Calculated properties

Ga2O5Si [P-1, #2]
functional: a learned potential, harmonic, on a structure that the potential relaxed and DFT didn't
minimum optical mode frequency at Γ from a machine-learning force field (MLFF, imaginary modes negative): 118 cm^-1
highest Γ-point phonon frequency without LO-TO splitting (machine-learning potential): 1005 cm^-1
lowest phonon frequency at cell-doubling wavevectors from a machine-learning potential (negative if imaginary): 74 cm^-1
frequency of the most unstable phonon mode with a machine-learned interatomic potential (negative, or 0 if all modes are stable): 0 cm^-1
highest phonon frequency from a machine-learned interatomic potential: 1083 cm^-1
mean phonon frequency ⟨ω⟩ (MLIP): 469 cm^-1

MgCd [Pm-3m]
functional: a learned potential, harmonic, on a structure that the potential relaxed and DFT didn't
minimum optical mode frequency at Γ from a machine-learning force field (MLFF, imaginary modes negative): 180 cm^-1
highest Γ-point phonon frequency without LO-TO splitting (machine-learning potential): 180 cm^-1
lowest phonon frequency at cell-doubling wavevectors from a machine-learning potential (negative if imaginary): -24 cm^-1
frequency of the most unstable phonon mode with a machine-learned interatomic potential (negative, or 0 if all modes are stable): -24 cm^-1
highest phonon frequency from a machine-learned interatomic potential: 216 cm^-1

NiPdH2 [P4/nmm], element: H
functional: PET-OMat, harmonic (on a structure that the potential relaxed and DFT didn't)
minimum optical mode frequency at Γ from a machine-learning force field (MLFF, imaginary modes negative): -277 cm^-1
highest Γ-point phonon frequency without LO-TO splitting (machine-learning potential): 1049 cm^-1
lowest phonon frequency at cell-doubling wavevectors from a machine-learning potential (negative if imaginary): -278 cm^-1
frequency of the most unstable phonon mode with a machine-learned interatomic potential (negative, or 0 if all modes are stable): -278 cm^-1
highest phonon frequency from a machine-learned interatomic potential: 1050 cm^-1

pyrochlore Y2Ti2O7 [Fd-3m]
functional: a learned potential, harmonic, on a structure that the potential relaxed and DFT didn't
minimum optical mode frequency at Γ from a machine-learning force field (MLFF, imaginary modes negative): -24 cm^-1
highest Γ-point phonon frequency without LO-TO splitting (machine-learning potential): 804 cm^-1
lowest phonon frequency at cell-doubling wavevectors from a machine-learning potential (negative if imaginary): -21 cm^-1
frequency of the most unstable phonon mode with a machine-learned interatomic potential (negative, or 0 if all modes are stable): -24 cm^-1
highest phonon frequency from a machine-learned interatomic potential: 837 cm^-1